Q: What does r2SCAN+U shifted to the HSE06 gap give for GaWMoO6 (gallium tungsten molybdenum oxide) (space group Pc)?
A: The refractive index at long wavelengths is 2.48, the electronic permittivity is 6.15, the refractive index at 589 nm is 2.70, the birefringence at long wavelengths is 0.078, the birefringence at 589 nm is 0.168 and the onset of direct absorption at 1 per μm is 1.32 eV.

Task: estimate the r2SCAN+U shifted to the HSE06 gap result for Mg2ZnNiO4 (magnesium zinc nickel oxide) (space group P2/m).
Answer: refractive index at long wavelengths 1.88, electronic permittivity 3.52, refractive index at 589 nm 1.91, birefringence at long wavelengths 0.003, birefringence at 589 nm 0.004 and Abbe number 42

Task: estimate the r2SCAN+rVV10 shifted to the HSE06 gap result for NaAg2AuCl8 (space group P2/m).
Answer: refractive index at long wavelengths 2.29, electronic permittivity 5.25, refractive index at 589 nm 2.08, birefringence at long wavelengths 0.687, birefringence at 589 nm 0.685 and onset of direct absorption at 1 per μm 1.69 eV

Task: estimate the r2SCAN shifted to the HSE06 gap result for LiIr(SO4)2 (space group C2/m).
Answer: refractive index at long wavelengths 1.80, electronic permittivity 3.25, refractive index at 589 nm 1.83, birefringence at long wavelengths 0.030, birefringence at 589 nm 0.034 and Abbe number 45

Q: What does r2SCAN+rVV10 shifted to the HSE06 gap give for Rb3Tm2PuS6 (rubidium thulium plutonium sulfide) (space group C2/m)?
A: The refractive index at long wavelengths is 2.07, the electronic permittivity is 4.27, the refractive index at 589 nm is 2.13, the birefringence at long wavelengths is 0.110, the birefringence at 589 nm is 0.136 and the onset of direct absorption at 1 per μm is 2.94 eV.

Task: estimate the r2SCAN+rVV10 shifted to the HSE06 gap result for TaGaOBr4 (space group C2).
Answer: refractive index at long wavelengths 2.36, electronic permittivity 5.59, refractive index at 589 nm 2.63, birefringence at long wavelengths 0.254, birefringence at 589 nm 0.495 and onset of direct absorption at 1 per μm 2.39 eV

Task: estimate the r2SCAN+rVV10 shifted to the HSE06 gap result for PdGeSe3 (space group C2/m).
Answer: refractive index at long wavelengths 3.04, electronic permittivity 9.23, refractive index at 589 nm 3.75, birefringence at long wavelengths 0.482, birefringence at 589 nm 0.858 and onset of direct absorption at 1 per μm 1.86 eV

Q: What does r2SCAN shifted to the HSE06 gap give for Na2BaMg(PO4)2 (space group P-3)?
A: The refractive index at long wavelengths is 1.64, the electronic permittivity is 2.67, the refractive index at 589 nm is 1.65, the birefringence at long wavelengths is 0.015, the birefringence at 589 nm is 0.015 and the Abbe number is 76.

Q: What does r2SCAN+rVV10 shifted to the HSE06 gap give for C15H10F2N2O5 (space group Pc)?
A: The refractive index at long wavelengths is 1.82, the electronic permittivity is 3.30, the refractive index at 589 nm is 1.88, the birefringence at long wavelengths is 0.488, the birefringence at 589 nm is 0.562 and the Abbe number is 15.

Task: estimate the r2SCAN shifted to the HSE06 gap result for 6H hexagonal perovskite Ta2SrBa3O9.
Answer: refractive index at long wavelengths 1.92, electronic permittivity 3.68, refractive index at 589 nm 1.95, birefringence at long wavelengths 0.063, birefringence at 589 nm 0.068 and Abbe number 41

Task: estimate the r2SCAN shifted to the HSE06 gap result for CdHfP2O8 (space group C2/m).
Answer: refractive index at long wavelengths 1.72, electronic permittivity 2.95, refractive index at 589 nm 1.73, birefringence at long wavelengths 0.053, birefringence at 589 nm 0.056 and Abbe number 58

Q: What does r2SCAN shifted to the HSE06 gap give for LaNiN3 (lanthanum nickel nitride) (space group C2/m)?
A: The refractive index at long wavelengths is 2.96, the electronic permittivity is 8.77, the refractive index at 589 nm is 3.82, the birefringence at long wavelengths is 1.158, the birefringence at 589 nm is 2.085 and the onset of direct absorption at 1 per μm is 1.57 eV.

Q: What does r2SCAN+rVV10 shifted to the HSE06 gap give for RbLi2PSe4 (space group I-42m)?
A: The refractive index at long wavelengths is 2.18, the electronic permittivity is 4.75, the refractive index at 589 nm is 2.29, the birefringence at long wavelengths is 0.040, the birefringence at 589 nm is 0.046 and the onset of direct absorption at 1 per μm is 3.34 eV.

Q: What does r2SCAN shifted to the HSE06 gap give for bassanite (Ca2(SO4)2·H2O) (space group C2)?
A: The refractive index at long wavelengths is 1.60, the electronic permittivity is 2.55, the refractive index at 589 nm is 1.61, the birefringence at long wavelengths is 0.021, the birefringence at 589 nm is 0.022 and the Abbe number is 81.
As measured, Ca2(SO4)2·H2O (C2) has a refractive index of 1.55 (bassanite, at 589 nm, middle principal value).

Task: estimate the r2SCAN+rVV10 shifted to the HSE06 gap result for Fr2Pt3S4 (francium platinum sulfide) (space group Fmmm).
Answer: refractive index at long wavelengths 2.48, electronic permittivity 6.16, refractive index at 589 nm 2.67, birefringence at long wavelengths 0.160, birefringence at 589 nm 0.148 and Abbe number 8.7

Q: What does r2SCAN+rVV10 shifted to the HSE06 gap give for LiCrGeS3 (space group P21/m)?
A: The refractive index at long wavelengths is 2.94, the electronic permittivity is 8.65, the refractive index at 589 nm is 3.24, the birefringence at long wavelengths is 0.369, the birefringence at 589 nm is 0.872 and the onset of direct absorption at 1 per μm is 1.79 eV.